Calculations on GaBAs2 [I-42d, no. 122] with DFT (r2SCAN) yield a unit cell dimension a of 5.270 Å and a cell length c of 10.21 Å.
Calculations on Sb substituting for Te (site 1 of 2) in Pt3SSe3Te2 [P1] (1 in 8) with DFT-PBEsol yield a unit cell dimension a of 3.824 Å, a unit-cell parameter b of 4.971 Å, a cell length c of 10.12 Å, an average bond length at the dopant site (3 nearest neighbors) of 2.652 Å and a volume change per atom of -0.210 %.
Experiment gives PdBe12 (I4/mmm) a = 7.271, c = 4.251 Å (ThMn12 type). With DFT (r2SCAN), we obtain for PdBe12 [I4/mmm, no. 139] a unit cell dimension a of 7.258 Å and a cell length c of 4.179 Å.
With DFT (r2SCAN), we obtain for In substituting for Pd in BaPdNiGa [R3m] (1 in 8) a unit cell dimension a of 4.337 Å, a cell length c of 16.79 Å, an average bond length at the dopant site (6 nearest neighbors) of 2.674 Å and a volume change per atom of 1.806 %.
With DFT-PBEsol, we obtain for ZrTaHf [P3m1, no. 156] a unit cell dimension a of 4.822 Å, a cell length c of 3.004 Å, a volumetric mass density of 12.37 g/cm^3, a mean nearest-neighbour distance of 2.895 Å and a mean Zr–neighbor distance (11 nearest neighbors) of 3.051 Å.
Calculations on a B-on-Zn substitution in ordered Cd0.25Hg0.5Zn0.25S [I-42m, no. 121] (1 of 4 replaced) with DFT (r2SCAN) yield a unit cell dimension a of 5.758 Å, a cell length c of 11.40 Å, an average bond length at the dopant site (4 nearest neighbors) of 1.972 Å and a volume change per atom of -1.830 %.
Calculations on LaSc2Al2 [P4/mbm] with DFT (r2SCAN) yield a unit cell dimension a of 8.606 Å, a cell length c of 3.099 Å, a volumetric mass density of 4.091 g/cm^3, a mean nearest-neighbour distance of 2.962 Å and a minimum interatomic distance of 2.927 Å.
Calculations on a Si-on-B substitution in SrLiBO3 [P2_1/c, no. 14] (1 of 4 replaced) with hybrid DFT (HSE06) yield a unit cell dimension a of 6.715 Å, a unit-cell parameter b of 6.805 Å, a cell length c of 7.811 Å, an average bond length at the dopant site (3 nearest neighbors) of 1.613 Å and a volume change per atom of 4.907 %.
With DFT-PBEsol, we obtain for a Ca-on-La substitution (next to 4 Fe and 10 Sn) in Sn7Fe2La3 [P2/m, no. 10] (1 of 6 replaced) a unit cell dimension a of 4.626 Å, a unit-cell parameter b of 4.611 Å, a cell length c of 13.79 Å, an average bond length at the dopant site (14 nearest neighbors) of 3.497 Å and a volume change per atom of -0.149 %.
Calculations on Bi2Sr3S4Te2 [R-3m, no. 166] with r2SCAN+D3(BJ) yield a unit cell dimension a of 4.258 Å and a cell length c of 61.82 Å.
With DFT-PBEsol, we obtain for Zr substituting for Y in KYIn2Cl6 [R3] (1 in 4) a unit cell dimension a of 7.619 Å, a cell length c of 18.93 Å, an average bond length at the dopant site (6 nearest neighbors) of 2.532 Å and a volume change per atom of -1.081 %.
Calculations on a Ga-on-Cd substitution (site 1 of 3) in Zn2Cd3MgO6 [Cm, no. 8] (1 of 6 replaced) with DFT (r2SCAN) yield a unit cell dimension a of 17.64 Å, a unit-cell parameter b of 3.384 Å, a cell length c of 5.463 Å, an average bond length at the dopant site (4 nearest neighbors) of 1.886 Å and a volume change per atom of -1.573 %.
With DFT (r2SCAN), we obtain for GaZr2Sb3 [P-4m2, no. 115] a unit cell dimension a of 3.928 Å and a cell length c of 8.784 Å.
With DFT (r2SCAN), we obtain for a Pt-on-Ta substitution in VTa2O6 [P4_2/mnm, no. 136] (1 of 8 replaced) (remark: not the ground state) a unit cell dimension a of 4.735 Å, a cell length c of 9.135 Å, an average bond length at the dopant site (6 nearest neighbors) of 2.057 Å and a volume change per atom of -1.294 %.
With DFT (r2SCAN), we obtain for SrLa2Ag2Al7 [C2/m] a unit cell dimension a of 9.914 Å, a unit-cell parameter b of 5.721 Å and a cell length c of 9.619 Å.
Calculations on an Ir-on-Rh substitution in CoRh2Hf3 [P4/mmm, no. 123] (12.5% Ir doping) with DFT-PBEsol (remark: doubtful: the cells may be in different spin or electronic states, so their differences needn't come from the stated change) yield a unit cell dimension a of 3.169 Å, a cell length c of 9.741 Å, an average bond length at the dopant site (14 nearest neighbors) of 2.971 Å and a volume change per atom of 0.371 %.
With DFT-PBEsol, we obtain for Ge substituting for As (site 4 of 4) in In7GaAs8 [P2] (1 in 16) a unit cell dimension a of 8.542 Å, a unit-cell parameter b of 6.032 Å, a cell length c of 9.576 Å, an average bond length at the dopant site (4 nearest neighbors) of 2.567 Å and a volume change per atom of 0.004 %.
Calculations on Ni substituting for Au (next to 7 In and 1 Sb) in Au3In4Sb2 [P3m1] (1 in 12) with DFT (r2SCAN) yield a unit cell dimension a of 4.645 Å, a cell length c of 11.71 Å, an average bond length at the dopant site (8 nearest neighbors) of 2.699 Å and a volume change per atom of -1.529 %.
With DFT (r2SCAN), we obtain for a Ga-on-Al substitution (site 1 of 2) in Al4TaTi3 [C2/m, no. 12] (1 of 16 replaced) a unit cell dimension a of 9.899 Å, a unit-cell parameter b of 5.622 Å, a cell length c of 4.952 Å, an average bond length at the dopant site (12 nearest neighbors) of 2.834 Å and a volume change per atom of -0.235 %.
With DFT (r2SCAN), we obtain for a Mg-on-In substitution (next to 2 As and 2 Sb) in Al3In3As4Sb2 [P2, no. 3] (1 of 6 replaced) a unit cell dimension a of 5.990 Å, a unit-cell parameter b of 5.982 Å, a cell length c of 9.656 Å, an average bond length at the dopant site (4 nearest neighbors) of 2.699 Å and a volume change per atom of -0.595 %.
With DFT (r2SCAN), we obtain for Ni3CoCa2P4 [P-4m2, no. 115] a unit cell dimension a of 3.933 Å and a cell length c of 9.254 Å.
With DFT (r2SCAN), we obtain for FePdP [P4/nmm] a unit cell dimension a of 3.646 Å, a cell length c of 5.711 Å, a volumetric mass density of 8.454 g/cm^3, a mean nearest-neighbour distance of 2.215 Å and a minimum interatomic distance of 2.177 Å.
Calculations on an Y-on-vanadium substitution in L12 Rh3V (1 of 8 replaced) with DFT (r2SCAN) yield a unit cell dimension a of 3.804 Å, an average bond length at the dopant site (12 nearest neighbors) of 2.798 Å and a volume change per atom of 2.443 %.
Calculations on a Mn-on-Sb substitution in Sc4SbS3 [P6_3/mmc, no. 194] (1 of 6 replaced) with DFT (r2SCAN) yield a unit cell dimension a of 3.717 Å, a cell length c of 25.75 Å, an average bond length at the dopant site (6 nearest neighbors) of 2.975 Å and a volume change per atom of -0.592 %.